Calculated properties

Crystal  Space group  Functional  Result
Na5Er4Si4O16F  I-4  DFT-r2SCAN  √⟨u²⟩ per Cartesian component for Na at 0 K 0.068 Å; √⟨u²⟩ per Cartesian component for Er at 0 K 0.030 Å; √⟨u²⟩ per Cartesian component for Si at 0 K 0.040 Å; √⟨u²⟩ per Cartesian component for O at 0 K 0.057 Å; √⟨u²⟩ per Cartesian component for F at 0 K 0.062 Å
KLiTiSe3  C2/c  r²SCAN+rVV10  √⟨u²⟩ per Cartesian component for K at 0 K 0.069 Å; √⟨u²⟩ per Cartesian component for Li at 0 K 0.106 Å; √⟨u²⟩ per Cartesian component for Ti at 0 K 0.048 Å; √⟨u²⟩ per Cartesian component for Se at 0 K 0.049 Å
CaMgGe2O6  C2/c, monoclinic  DFT-r2SCAN  √⟨u²⟩ per Cartesian component for Ca at 0 K 0.048 Å; √⟨u²⟩ per Cartesian component for Mg at 0 K 0.050 Å; √⟨u²⟩ per Cartesian component for Ge at 0 K 0.035 Å; √⟨u²⟩ per Cartesian component for O at 0 K 0.056 Å
La2PdO4  P4/ncc  DFT-r2SCAN  √⟨u²⟩ per Cartesian component for La at 0 K 0.034 Å; √⟨u²⟩ per Cartesian component for Pd at 0 K 0.036 Å; √⟨u²⟩ per Cartesian component for O at 0 K 0.058 Å
Al8SbAs7  F-43m, cubic  DFT-r2SCAN  √⟨u²⟩ per Cartesian component for Al at 0 K 0.052 Å; √⟨u²⟩ per Cartesian component for Sb at 0 K 0.038 Å; √⟨u²⟩ per Cartesian component for As at 0 K 0.041 Å
silver cadmium indium selenide (AgCd2InSe4)  I-42m, tetragonal  r²SCAN+rVV10  √⟨u²⟩ per Cartesian component for Ag at 0 K 0.057 Å; √⟨u²⟩ per Cartesian component for Cd at 0 K 0.049 Å; √⟨u²⟩ per Cartesian component for In at 0 K 0.044 Å; √⟨u²⟩ per Cartesian component for Se at 0 K 0.047 Å
NaSrP3O9  P-1, triclinic  DFT-r2SCAN  √⟨u²⟩ per Cartesian component for Na at 0 K 0.068 Å; √⟨u²⟩ per Cartesian component for Sr at 0 K 0.041 Å; √⟨u²⟩ per Cartesian component for P at 0 K 0.042 Å; √⟨u²⟩ per Cartesian component for O at 0 K 0.062 Å
platinum tin sulfide (PtSn3S8)  R-3m, rhombohedral  r²SCAN+rVV10  √⟨u²⟩ per Cartesian component for Pt at 0 K 0.029 Å; √⟨u²⟩ per Cartesian component for Sn at 0 K 0.038 Å; √⟨u²⟩ per Cartesian component for S at 0 K 0.049 Å
nickel phosphorus trisulfide (NiPS3)  C2/m, monoclinic  r²SCAN+rVV10  √⟨u²⟩ per Cartesian component for Ni at 0 K 0.047 Å; √⟨u²⟩ per Cartesian component for P at 0 K 0.045 Å; √⟨u²⟩ per Cartesian component for S at 0 K 0.051 Å
LaTeF  P6_3/mmc, hexagonal  DFT-r2SCAN  √⟨u²⟩ per Cartesian component for La at 0 K 0.036 Å; √⟨u²⟩ per Cartesian component for Te at 0 K 0.039 Å; √⟨u²⟩ per Cartesian component for F at 0 K 0.063 Å
Eu2H3Cl  P-3m1, trigonal  DFT-r2SCAN  √⟨u²⟩ per Cartesian component for Eu at 0 K 0.038 Å; √⟨u²⟩ per Cartesian component for H at 0 K 0.146 Å; √⟨u²⟩ per Cartesian component for Cl at 0 K 0.059 Å
ZrFeP  Pnma  DFT-r2SCAN  √⟨u²⟩ per Cartesian component for Zr at 0 K 0.033 Å; √⟨u²⟩ per Cartesian component for Fe at 0 K 0.042 Å; √⟨u²⟩ per Cartesian component for P at 0 K 0.044 Å